Computed values

| formula | space group | case | method | remark | result |
|---|---|---|---|---|---|
| GaVO₃ | R3̄ | - | r2SCAN+U | - | magnetic moment per atom 0.00 Bohr magnetons per atom |
| Ba₂SrCu₃O₇ | Pmmm | double counting: following, bands: pbesol, kelvin: 600 | PBEsol+DMFT at 600 K, paramagnetic | - | DMFT gap in the paramagnetic phase 0.0 eV; mass enhancement m*/m from DFT+DMFT 1.31; Sommerfeld constant per formula unit calculated within DMFT 7.5 mJ/(mol K²); maximum single-axis long-lived local moment of the paramagnetic phase from DMFT 0.13 μB; largest instantaneous local magnetic moment along one axis from DMFT 0.84 μB |
| ScCr₂N₂ | R3̄m | spin-restricted | r2SCAN | - | D_calc 5.84 g cm⁻³; cohesive energy per atom 4.94 eV/atom; Fermi-level density of states 0.835 per eV per atom |
| CaMn2SiAs | I4mm | - | a learned potential, on a structure that the potential relaxed and DFT didn't | - | volume of the MLFF-optimized structure without DFT optimization 16.79 Å³/atom; MLIP formation energy (MLIP-relaxed structure, no DFT relaxation) -0.525 eV/atom; machine-learned force field energy above the hull of competing phases (MLFF-optimised geometry, not optimised by DFT) 172 meV/atom |
| B₅C₃₆N₅ | P1 | - | diffusion Monte Carlo on cohesion (with LDA's fixed nodes, against r2SCAN) | - | DMC correction to the cohesive energy 0.00 eV/atom |
| YSnVS₅ | P2₁/m | - | r2SCAN+rVV10 | the magnetic order is undecided | maximum on-site magnetic moment 1.99 μB; magnetisation μ0M 0.00 T; absolute spin polarisation at the Fermi level 0.00 %; energy advantage of parallel spin alignment over the best alternative arrangement -14 meV per magnetic atom |
| PtSi2P4 | P2/m | - | r2SCAN+rVV10 | - | enthalpy of formation -0.39 eV/atom |
| Co₂B₆O₉ClF₂(NO₃) | R3̄ | - | r2SCAN+U+rVV10 | - | D_calc 3.13 g cm⁻³; decomposition energy ΔEd (compound minus competing phases) 46 meV/atom |